formula & space group & case & theory & remark & result \\
\hline
V₂N & P3̄1m & B bound to the N vacancy, lowest-energy N site, B coordinated to 6 V & r2SCAN meta-GGA & not checked against measurements; the lowest interstitial has a host atom off its site, which may take a high barrier to reach; in the undisturbed crystal it would dissolve less, bind to vacancies more strongly and perhaps move faster & interstitial B–vacancy binding energy without zero-point correction (positive = attractive) 2.09 eV; ZPE-corrected binding energy of interstitial boron to the vacancy (positive for attraction) 2.09 eV \\
IrO₂ & P4₂/mnm & B bound to the Ir vacancy, B adjacent to 3 O & RPBE on rescaled r²SCAN geometries & not checked against measurements & interstitial B–vacancy binding energy without zero-point correction (positive = attractive) 3.99 eV; trapping energy of interstitial boron at the vacancy (positive if trapping is favourable, including r2SCAN zero-point energy) 3.99 eV \\